Computed values

Q: What does HSE06 give for Na2LiAgTe2 in Pmc21, No. 26?
A: The computed energy band gap is 2.0 eV.